Compound  Case  Method  Remark  Result
clean TiN(100)  reaction [C4H9O3P]H* + HfCl4 → [C4H9O3P]HfCl3* + HCl at a full inhibitor layer of butylphosphonic acid (bound by BuPO3H2 → PC4H10O3* + ½ H2; 5.6 per nm²), less one molecule per cell,, 1.78 nm² cell, gas at 10 Pa  transition-state theory on r²SCAN+rVV10  not checked against measurements; an unconfirmed saddle; with estimated vibrations  activation energy of the reaction from the adsorbed state, from the local Arrhenius slope at 250 °C 1.64 eV; log10 of the prefactor of the reaction from the adsorbed state in s⁻¹ at 250 °C 11.6; log10 of the rate constant from the adsorbed state in s⁻¹ at 250 °C -4.2; log10(k_−1/s⁻¹) for the reverse step at 250 °C 8.1; log10 of the fraction of impinging molecules that react at 250 °C -17.1
methylated amorphous SiO2 with 2.8 Si-CH3/nm² and 1.4 OH/nm² (model of SiOCH)  reaction O-[C3H9Si]* + TaCl5 → O-TaCl4* + [C3H9Si]Cl at a full inhibitor layer of (dimethylamino)trimethylsilane (bound by SiMe3(NMe2) + H* → SiC3H9* + C2H7N; 0.7 per nm²), 1.45 nm² cell, gas at 10 Pa  transition-state theory on optB88-vdW//r²SCAN+rVV10  not checked against measurements; one patch of a glass that a learned potential made; the slab may have a lower form; with estimated vibrations  activation energy of the reaction from the adsorbed state, from the local Arrhenius slope at 400 °C 1.64 eV; log10 of the rate constant from the adsorbed state in s⁻¹ at 400 °C -0.1; log10(k_−1/s⁻¹) for the reverse step at 400 °C -1.2; log10 of the fraction of impinging molecules that react at 400 °C -12.6
bare (0001) face of ruthenium  reaction Ru(tmm)(CO)3 → C7H5O3Ru* + H* (by C-H scission; Ru(tmm)(CO)3 = tricarbonyl(trimethylenemethane)ruthenium) at a full inhibitor layer of 1,3-dimethylimidazol-2-ylidene (bound by IMe → C5H7N2* + ½ H2; 3.8 per nm²), less one molecule per cell,, 1.57 nm² cell, gas at 10 Pa  transition-state theory on r²SCAN+rVV10  not checked against measurements; from a constrained structure, not a true saddle; the top may be a constrained point on the way into the layer; with estimated vibrations  activation energy of the reaction from the adsorbed state, from the local Arrhenius slope at 250 °C 0.73 eV; log10 of the prefactor of the reaction from the adsorbed state in s⁻¹ at 250 °C 12.5; log10 of the rate constant from the adsorbed state in s⁻¹ at 250 °C 5.4; log10(k_−1/s⁻¹) for the reverse step at 250 °C 2.7; log10 of the fraction of impinging molecules that react at 250 °C -4.9
AlN(0001) slab in which three of every four top aluminum atoms carry NH2 and the fourth carries NH3  reaction N-H* + SiMe2(NMe2)2 → N-SiMe2(NMe2)* + HNMe2 (SiMe2(NMe2)2 = bis(dimethylamino)dimethylsilane), 1.00 nm² cell, gas at 10 Pa  transition-state theory on rev-vdW-DF2//r²SCAN+rVV10  this method missed its lab check on sticking probabilities; the polar slab has an unscreened field  activation energy of the reaction from the adsorbed state, from the local Arrhenius slope at 250 °C 2.49 eV; log10 of the rate constant from the adsorbed state in s⁻¹ at 250 °C -15.1; log10 of the fraction of impinging molecules that react at 250 °C -28.9
hydroxylated monoclinic ZrO2(-111), with 4.5 bridging OH per nm²  reaction [C4H10O3P]H* + Ru(EtCp)2 → [C4H10O3P]Ru(EtCp)* + EtCpH (Ru(EtCp)2 = bis(ethylcyclopentadienyl)ruthenium) at a full inhibitor layer of butylphosphonic acid (bound by BuPO3H2 + OH* → PC4H10O3* + H2O; 4.5 per nm²), less one molecule per cell,, 1.33 nm² cell, gas at 10 Pa  transition-state theory on rev-vdW-DF2//r²SCAN+rVV10  not checked against measurements; from a constrained structure, not a true saddle; the reference layer relaxed to a lower form; with estimated vibrations  activation energy of the reaction from the adsorbed state, from the local Arrhenius slope at 250 °C 2.82 eV; log10 of the rate constant from the adsorbed state in s⁻¹ at 250 °C -14.7; log10(k_−1/s⁻¹) for the reverse step at 250 °C 2.9; log10 of the fraction of impinging molecules that react at 250 °C -25.4
bare Mo(110)  reaction Mo(PhEt)2 → C16H19Mo* + H* (by C-H scission; Mo(PhEt)2 = bis(ethylbenzene)molybdenum) at a full inhibitor layer of (dimethylamino)trimethylsilane (bound by SiMe3(NMe2) → SiC5H14N* + ½ H2; 2.0 per nm²), less one molecule per cell,, 1.54 nm² cell, gas at 10 Pa  transition-state theory on rev-vdW-DF2//r²SCAN+rVV10  not checked against measurements; with estimated vibrations  activation energy of the reaction from the adsorbed state, from the local Arrhenius slope at 250 °C 0.13 eV; log10 of the rate constant from the adsorbed state in s⁻¹ at 250 °C 11.9; log10(k_−1/s⁻¹) for the reverse step at 250 °C 9.9
bare Cu(111)  reaction EtI → I* + C2H5* (EtI = iodoethane), 0.88 nm² cell, gas at 10 Pa  transition-state theory on r²SCAN+rVV10  this method missed its lab check on sticking probabilities  activation energy of the reaction from the adsorbed state, from the local Arrhenius slope at 250 °C 0.22 eV; log10 of the prefactor of the reaction from the adsorbed state in s⁻¹ at 250 °C 13.7; log10 of the rate constant from the adsorbed state in s⁻¹ at 250 °C 11.6; log10(k_−1/s⁻¹) for the reverse step at 250 °C 2.0; log10(r_fwd / s⁻¹) per site at 250 °C, reverse reaction neglected 4.3
bare (110) face of tungsten  reaction Mo(CO)6 → Mo(CO)5* + CO* at a full inhibitor layer of 1,2,4-triazole (bound by triazole → C2H3N3*; 2.7 per nm²), less one molecule per cell,, 1.48 nm² cell, gas at 10 Pa  transition-state theory on rev-vdW-DF2//r²SCAN+rVV10  not checked against measurements; an unconfirmed saddle; with estimated vibrations  activation energy of the reaction from the adsorbed state, from the local Arrhenius slope at 250 °C 0.76 eV; log10 of the rate constant from the adsorbed state in s⁻¹ at 250 °C 5.8; log10(k_−1/s⁻¹) for the reverse step at 250 °C 11.9; log10(r_fwd / s⁻¹) per site at 250 °C, reverse reaction neglected 4.1
amorphous Si3N4 with 4.3×10¹⁴ cm⁻² NH2 and 4.3×10¹⁴ cm⁻² NH  reaction N-H* + Ru(EtCp)(NC4H4) → N-Ru(EtCp)* + pyrrole (Ru(EtCp)(NC4H4) = (ethylcyclopentadienyl)(pyrrolyl)ruthenium) at a full inhibitor layer of acetic acid (bound by AcOH + NH2* → C2H3O2* + NH3; 4.3 per nm²), 1.16 nm² cell, gas at 10 Pa  transition-state theory on rev-vdW-DF2//r²SCAN+rVV10  not checked against measurements; its edge-sharing tetrahedra may be unusually reactive; one patch of a glass that a learned potential made; the slab has a lower form; with estimated vibrations  activation energy of the reaction from the adsorbed state, from the local Arrhenius slope at 250 °C 2.19 eV; log10 of the rate constant from the adsorbed state in s⁻¹ at 250 °C -8.9; log10(k_−1/s⁻¹) for the reverse step at 250 °C 7.5; E_a for desorption of the gaseous product (Arrhenius, 250 °C) 0.89 eV; 250 °C desorption rate constant of the gaseous product, as log10(k/s⁻¹) 10.1; log10 of the fraction of impinging molecules that react at 250 °C -20.7
amorphous Al2O3 surface with an OH density of 7.2 nm⁻²  reaction Mo(CO)6 → Mo(CO)5* + CO at a full inhibitor layer of (dimethylamino)trimethylsilane (bound by SiMe3(NMe2) + H* → SiC3H9* + C2H7N; 2.7 per nm²), 1.11 nm² cell, gas at 10 Pa  transition-state theory on ωB97M-V//r²SCAN+rVV10  not checked against measurements; from a constrained structure, not a true saddle; one patch of a glass that a learned potential made; the slab has a lower form; with estimated vibrations  activation energy of the reaction from the adsorbed state, from the local Arrhenius slope at 250 °C 1.91 eV; log10 of the rate constant from the adsorbed state in s⁻¹ at 250 °C -6.2; log10(k_−1/s⁻¹) for the reverse step at 250 °C 12.8; log10 of the fraction of impinging molecules that react at 250 °C -17.2
amorphous HfO2 with 6.7 OH per nm²  reaction O-H* + BCl3 → O-BCl2* + HCl, 1.19 nm² cell, gas at 10 Pa  transition-state theory on HSE06-D3(BJ)//r²SCAN+rVV10  r2SCAN+rVV10 missed its lab check on sticking probabilities; includes a surface proton's move; one patch of a glass that a learned potential made; the products lie above the transition state; the saddle covers only an earlier part of the step; with estimated vibrations  activation energy of the reaction from the adsorbed state, from the local Arrhenius slope at 250 °C 0.37 eV; log10 of the rate constant from the adsorbed state in s⁻¹ at 250 °C 9.6
Cu native-oxide surrogate, Cu2O(100) with 5.6 bridging OH per square nanometer  reaction O-H* + MoOF4 → O-MoOF3* + HF, 1.43 nm² cell, gas at 10 Pa  transition-state theory on r²SCAN+rVV10  this method missed its lab check on sticking probabilities; a lower path may exist; an electron probably moves on adsorption  activation energy of the reaction from the adsorbed state, from the local Arrhenius slope at 250 °C 0.60 eV; log10 of the prefactor of the reaction from the adsorbed state in s⁻¹ at 250 °C 13.0; log10 of the rate constant from the adsorbed state in s⁻¹ at 250 °C 7.2
amorphous TiO2 surface with an OH density of 4.1 nm⁻²  reaction O-H* + Hf(NMe2)4 → O-Hf(NMe2)3* + HNMe2 (Hf(NMe2)4 = tetrakis(dimethylamido)hafnium) at a full inhibitor layer of aniline (bound by aniline + OH* → C6H6N* + H2O; 2.7 per nm²), 1.46 nm² cell, gas at 10 Pa  transition-state theory on r²SCAN+rVV10  not checked against measurements; one patch of a glass that a learned potential made; with estimated vibrations  activation energy of the reaction from the adsorbed state, from the local Arrhenius slope at 250 °C 1.02 eV; log10 of the prefactor of the reaction from the adsorbed state in s⁻¹ at 250 °C 13.1; log10 of the rate constant from the adsorbed state in s⁻¹ at 250 °C 3.3; log10 of the fraction of impinging molecules that react at 250 °C -0.2
Si(110) covered by a monolayer of hydrogen (one atom bound to each uppermost Si)  reaction Si-H* + BuSH → Si-SBu* + H2 (BuSH = butanethiol), 1.25 nm² cell, gas at 10 Pa  transition-state theory on optB88-vdW//r²SCAN+rVV10  r2SCAN+rVV10 missed its lab check on sticking probabilities; with estimated vibrations  activation energy of the reaction from the adsorbed state, from the local Arrhenius slope at 250 °C 1.71 eV; log10 of the rate constant from the adsorbed state in s⁻¹ at 250 °C -4.6; log10(k_−1/s⁻¹) for the reverse step at 250 °C -7.3; log10 of the fraction of impinging molecules that react at 250 °C -17.1
amorphous Ta2O5 with 4.7 OH per nm²  reaction MoCl5 → MoCl4* + Cl* at a full inhibitor layer of acetylacetone (enol) (bound by Hacac + OH* → C5H7O2* + H2O; 3.1 per nm²), 1.27 nm² cell, gas at 10 Pa  transition-state theory on rev-vdW-DF2//r²SCAN+rVV10  not checked against measurements; from a constrained structure, not a true saddle; one patch of a glass that a learned potential made; other bonds change too; the slab has a lower form; with estimated vibrations  activation energy of the reaction from the adsorbed state, from the local Arrhenius slope at 400 °C 0.57 eV; log10 of the rate constant from the adsorbed state in s⁻¹ at 400 °C 8.9; log10(r_fwd / s⁻¹) per site at 400 °C, reverse reaction neglected 1.4
bare (0001) face of cobalt  reaction Ru(tmm)(CO)3 → C7H5O3Ru* + H* (by C-H scission; Ru(tmm)(CO)3 = tricarbonyl(trimethylenemethane)ruthenium) at a full inhibitor layer of (dimethylamino)trimethylsilane (bound by SiMe3(NMe2) → SiC5H14N* + ½ H2; 2.0 per nm²), less one molecule per cell,, 1.47 nm² cell, gas at 10 Pa  transition-state theory on r²SCAN+rVV10  not checked against measurements; an unconfirmed saddle; with estimated vibrations  activation energy of the reaction from the adsorbed state, from the local Arrhenius slope at 250 °C 0.70 eV; log10 of the prefactor of the reaction from the adsorbed state in s⁻¹ at 250 °C 12.8; log10 of the rate constant from the adsorbed state in s⁻¹ at 250 °C 6.1; log10 of the fraction of impinging molecules that react at 250 °C 0.0
amorphous InGaZnO4 surface with an OH density of 6.9 nm⁻²  reaction O-H* + Hf(NMe2)4 → O-Hf(NMe2)3* + HNMe2 (Hf(NMe2)4 = tetrakis(dimethylamido)hafnium), 1.16 nm² cell, gas at 10 Pa  transition-state theory on HSE06-D3(BJ)//r²SCAN+rVV10  r2SCAN+rVV10 missed its lab check on sticking probabilities; a lower path may exist; a lower, reacted state exists; one patch of a glass that a learned potential made; the slab has a lower form  activation energy of the reaction from the adsorbed state, from the local Arrhenius slope at 250 °C 0.72 eV; log10 of the rate constant from the adsorbed state in s⁻¹ at 250 °C 6.5; log10(k_−1/s⁻¹) for the reverse step at 250 °C 5.8; log10 of the fraction of impinging molecules that react at 250 °C 0.0
bare C54-TiSi2(001)  reaction Mo(NMe2)4 → C8H23MoN4* + H* (by C-H scission; Mo(NMe2)4 = tetrakis(dimethylamido)molybdenum), 1.57 nm² cell, gas at 10 Pa  transition-state theory on rev-vdW-DF2//r²SCAN+rVV10  this method missed its lab check on sticking probabilities; other bonds change too; the slab has a lower form  activation energy of the reaction from the adsorbed state, from the local Arrhenius slope at 250 °C 0.57 eV; log10 of the rate constant from the adsorbed state in s⁻¹ at 250 °C 6.9; log10(k_−1/s⁻¹) for the reverse step at 250 °C 11.6; log10 of the fraction of impinging molecules that react at 250 °C 0.0